Calculations on a 2D form of Hf3ZrSe4Te4 (+1.5% equibiaxial in-plane strain) with GGA-PBEsol (remark: doubtful: the gap is so narrow that the bands may be crossed or inverted) yield a calculated minimum direct band gap of 0.018 eV.
With PET-OMat-S+D3(BJ) (machine-learned potential), we obtain for ordered Sc0.5In0.5N (P3m1) ((0001) plane strained biaxially by -0.75%) a volume of 14.8 A^3/atom.
Calculations on LiBiO3 (lithium bismuthate) (R-3) with LDA yield a calculated minimum direct band gap of 1.454 eV. In experiments on LiBiO3 (Pccn), the optical gap is 1.63 eV (diffuse reflectance).
With GGA-PBEsol, we obtain for IrPtCo2Cu2 (P3m1) a cell parameter a of 2.625 Å, a c-axis length of 25.01 Å, a density ρ of 14.07 g cm⁻³, a mean NN distance of 2.520 Å, a distance from platinum to the closest atom in its first coordination shell of 2.607 Å and a longest center-to-vertex distance in the Pt coordination polyhedron of 2.676 Å.